Ti₃AlC₄ (space group Pm-3m); r2SCAN meta-GGA; imaginary part of the interband dielectric function at 3 eV: 11; imaginary part of the interband dielectric function at 5 eV: 9.5
VCu₂Zn₃ (space group P4/mmm); r2SCAN meta-GGA; imaginary part of the interband dielectric function at 3 eV: 15; imaginary part of the interband dielectric function at 5 eV: 7.0
La₂YSb₃ (space group Immm); r2SCAN+rVV10; imaginary part of the interband dielectric function at 0.5 eV: 2.2; imaginary part of the interband dielectric function at 0.75 eV: 9.6; imaginary part of the interband dielectric function at 1 eV: 12; imaginary part of the interband dielectric function at 1.25 eV: 13; imaginary part of the interband dielectric function at 1.5 eV: 12; imaginary part of the interband dielectric function at 2 eV: 10
La₃Ir₃O₁₁ (space group Pn-3); r2SCAN meta-GGA; imaginary part of the interband dielectric function at 0.5 eV: 20; imaginary part of the interband dielectric function at 0.75 eV: 10; imaginary part of the interband dielectric function at 1 eV: 7.9; imaginary part of the interband dielectric function at 1.25 eV: 4.5; imaginary part of the interband dielectric function at 1.5 eV: 3.5; imaginary part of the interband dielectric function at 2 eV: 0.76
AgAu₇Ga₂Sn₂ (space group I4/mmm); r2SCAN meta-GGA; imaginary part of the interband dielectric function at 0.5 eV: 115; imaginary part of the interband dielectric function at 0.75 eV: 71; imaginary part of the interband dielectric function at 1 eV: 66; imaginary part of the interband dielectric function at 1.25 eV: 45; imaginary part of the interband dielectric function at 1.5 eV: 30; imaginary part of the interband dielectric function at 2 eV: 16
LaRhAl4 (space group Pmma); r2SCAN meta-GGA; imaginary part of the interband dielectric function at 3 eV: 16; imaginary part of the interband dielectric function at 5 eV: 9.6
ZrGa2Al6 (space group C2/m); r2SCAN meta-GGA; imaginary part of the interband dielectric function at 0.5 eV: 100; imaginary part of the interband dielectric function at 0.75 eV: 80; imaginary part of the interband dielectric function at 1 eV: 64; imaginary part of the interband dielectric function at 1.25 eV: 58; imaginary part of the interband dielectric function at 1.5 eV: 56; imaginary part of the interband dielectric function at 2 eV: 48
Ni2Rh2AsP (space group P4mm); r2SCAN meta-GGA; imaginary part of the interband dielectric function at 0.5 eV: 12; imaginary part of the interband dielectric function at 0.75 eV: 18; imaginary part of the interband dielectric function at 1 eV: 23; imaginary part of the interband dielectric function at 1.25 eV: 29; imaginary part of the interband dielectric function at 1.5 eV: 30; imaginary part of the interband dielectric function at 2 eV: 24
Au₂RhIn (space group I-4m2); r2SCAN meta-GGA; imaginary part of the interband dielectric function at 0.5 eV: 30; imaginary part of the interband dielectric function at 0.75 eV: 22; imaginary part of the interband dielectric function at 1 eV: 20; imaginary part of the interband dielectric function at 1.25 eV: 20; imaginary part of the interband dielectric function at 1.5 eV: 18; imaginary part of the interband dielectric function at 2 eV: 15
ScGe3 (space group Cmcm); r2SCAN meta-GGA; imaginary part of the interband dielectric function at 3 eV: 18; imaginary part of the interband dielectric function at 5 eV: 9.1
Ca₂Pd₄BiSb₃ (space group P-4m2); r2SCAN meta-GGA; imaginary part of the interband dielectric function at 0.5 eV: 89; imaginary part of the interband dielectric function at 0.75 eV: 50; imaginary part of the interband dielectric function at 1 eV: 25; imaginary part of the interband dielectric function at 1.25 eV: 26; imaginary part of the interband dielectric function at 1.5 eV: 17; imaginary part of the interband dielectric function at 2 eV: 6.8
LaAgAu (space group Pmma); r2SCAN meta-GGA; imaginary part of the interband dielectric function at 3 eV: 5.0; imaginary part of the interband dielectric function at 5 eV: 6.2
Pt₉Zn₂Ga (space group P4/mmm); r2SCAN meta-GGA; imaginary part of the interband dielectric function at 3 eV: 14; imaginary part of the interband dielectric function at 5 eV: 5.7
Ca2IrPdAl4 (space group Amm2); r2SCAN meta-GGA; imaginary part of the interband dielectric function at 3 eV: 9.7; imaginary part of the interband dielectric function at 5 eV: 5.2
Y₂Pt₃Al₄Ge (space group P-4m2); r2SCAN meta-GGA; imaginary part of the interband dielectric function at 3 eV: 10; imaginary part of the interband dielectric function at 5 eV: 8.7
La₂YCoBi (space group P4/mmm); r2SCAN+rVV10; imaginary part of the interband dielectric function at 3 eV: 17; imaginary part of the interband dielectric function at 5 eV: 8.4
YbPd₂SiP (space group I4mm); r2SCAN meta-GGA; imaginary part of the interband dielectric function at 3 eV: 8.4; imaginary part of the interband dielectric function at 5 eV: 6.2
antiperovskite Ni₃ZnC; r2SCAN meta-GGA; imaginary part of the interband dielectric function at 3 eV: 6.9; imaginary part of the interband dielectric function at 5 eV: 8.9
Pd₄In₃Ga (space group P4/mmm); r2SCAN meta-GGA; imaginary part of the interband dielectric function at 0.5 eV: 26; imaginary part of the interband dielectric function at 0.75 eV: 7.6; imaginary part of the interband dielectric function at 1 eV: 10; imaginary part of the interband dielectric function at 1.25 eV: 6.6; imaginary part of the interband dielectric function at 1.5 eV: 5.1; imaginary part of the interband dielectric function at 2 eV: 7.3
ZrPd (space group Cmcm); r2SCAN meta-GGA; imaginary part of the interband dielectric function at 0.5 eV: 64; imaginary part of the interband dielectric function at 0.75 eV: 54; imaginary part of the interband dielectric function at 1 eV: 43; imaginary part of the interband dielectric function at 1.25 eV: 35; imaginary part of the interband dielectric function at 1.5 eV: 27; imaginary part of the interband dielectric function at 2 eV: 18
YPdIn5 (space group P4/mmm); r2SCAN meta-GGA; imaginary part of the interband dielectric function at 0.5 eV: 42; imaginary part of the interband dielectric function at 0.75 eV: 32; imaginary part of the interband dielectric function at 1 eV: 31; imaginary part of the interband dielectric function at 1.25 eV: 30; imaginary part of the interband dielectric function at 1.5 eV: 30; imaginary part of the interband dielectric function at 2 eV: 28
TaAl10 (space group Fd-3m); r2SCAN meta-GGA; imaginary part of the interband dielectric function at 0.5 eV: 86; imaginary part of the interband dielectric function at 0.75 eV: 67; imaginary part of the interband dielectric function at 1 eV: 71; imaginary part of the interband dielectric function at 1.25 eV: 71; imaginary part of the interband dielectric function at 1.5 eV: 49; imaginary part of the interband dielectric function at 2 eV: 32
Ti₄TaAl₃ (space group P4/mmm); r2SCAN meta-GGA; imaginary part of the interband dielectric function at 0.5 eV: 79; imaginary part of the interband dielectric function at 0.75 eV: 49; imaginary part of the interband dielectric function at 1 eV: 51; imaginary part of the interband dielectric function at 1.25 eV: 45; imaginary part of the interband dielectric function at 1.5 eV: 30; imaginary part of the interband dielectric function at 2 eV: 23
Ta₂RhPt (space group P4/mmm); r2SCAN meta-GGA; imaginary part of the interband dielectric function at 3 eV: 16; imaginary part of the interband dielectric function at 5 eV: 12
ZrMo₂Al₄ (space group I4/mmm); r2SCAN meta-GGA; imaginary part of the interband dielectric function at 3 eV: 11; imaginary part of the interband dielectric function at 5 eV: 11
LaNiZnGa₂ (space group Imm2); r2SCAN meta-GGA; imaginary part of the interband dielectric function at 3 eV: 12; imaginary part of the interband dielectric function at 5 eV: 8.3
NbV₄In (space group F-43m); r2SCAN meta-GGA; imaginary part of the interband dielectric function at 3 eV: 19; imaginary part of the interband dielectric function at 5 eV: 11
Nb₂FeAl₃ (space group P6₃/mmc); r2SCAN meta-GGA; imaginary part of the interband dielectric function at 0.5 eV: 64; imaginary part of the interband dielectric function at 0.75 eV: 43; imaginary part of the interband dielectric function at 1 eV: 37; imaginary part of the interband dielectric function at 1.25 eV: 41; imaginary part of the interband dielectric function at 1.5 eV: 28; imaginary part of the interband dielectric function at 2 eV: 22
Sc₂ZrInO (space group P4/mmm); r2SCAN meta-GGA; imaginary part of the interband dielectric function at 3 eV: 11; imaginary part of the interband dielectric function at 5 eV: 6.2
CuSe (space group P6₃mc); r2SCAN meta-GGA; imaginary part of the interband dielectric function at 0.5 eV: 20; imaginary part of the interband dielectric function at 0.75 eV: 21; imaginary part of the interband dielectric function at 1 eV: 15; imaginary part of the interband dielectric function at 1.25 eV: 13; imaginary part of the interband dielectric function at 1.5 eV: 7.3; imaginary part of the interband dielectric function at 2 eV: 0.99
La₃Rh₄Sn₂ (space group C2/m); r2SCAN meta-GGA; imaginary part of the interband dielectric function at 3 eV: 13; imaginary part of the interband dielectric function at 5 eV: 7.4
TaV₄W (space group F-43m); r2SCAN meta-GGA; imaginary part of the interband dielectric function at 3 eV: 21; imaginary part of the interband dielectric function at 5 eV: 23